## indium gallium oxide (amorphous, 2 In per 1 Ga), O atom (bonded to 2 In and 1 Ga at 1.84 to 2.28 Å), quenched sample no. 1, free of defects
r2SCAN with semicore states results
remark: such values missed their lab check; a learned potential made the glass
¹⁷O quadrupole coupling C_Q (eQV_zz/h): 4.01 MHz

## gallium zinc oxide (amorphous, 2 Ga per 1 Zn), O atom (bonded to 3 Ga at 1.84 to 1.87 Å), quenched sample no. 1, free of defects
r2SCAN results
remark: such values missed their lab check; a learned potential made the glass
¹⁷O quadrupole coupling C_Q (eQV_zz/h): 5.87 MHz
asymmetry parameter of the nuclear quadrupole interaction: 0.12

## free-standing (100) slab of tetragonal (P42/nmc) HfO₂ with 8 cation layers, Miller indices referred to a 3.6 × 3.6 × 5.2 Å cell, 1 HF adsorbed per 37 Å² surface cell on each side
r2SCAN+rVV10 results
remark: not checked against measurements; it may have no barrier to the lower form; only metastable
interlayer relaxation between cation layers 1 and 2 relative to the bulk (numbered from the surface, averaged over both faces): -18.7 %
interlayer relaxation between cation layers 2 and 3 relative to the bulk (numbered from the surface, averaged over both faces): 13.7 %
interlayer relaxation between cation layers 3 and 4 relative to the bulk (numbered from the surface, averaged over both faces): -8.0 %
interlayer relaxation between cation layers 4 and 5 relative to the bulk (numbered from the surface, averaged over both faces): 7.7 %

## single Mo atom adsorbed on W(110)
r2SCAN+rVV10 results
nearest-neighbor W distance at the saddle point of the minimum-barrier hop: 2.38 angstrom
adatom height at the transition state of the easiest hop, relative to the clean surface's outermost atom: 1.89 angstrom
Bader charge at the saddle point of the lowest-barrier hop: -0.03 e
abs(m_s) of the adatom from Hirshfeld partitioning, saddle point of the lowest-barrier hop: 0.00 μ_B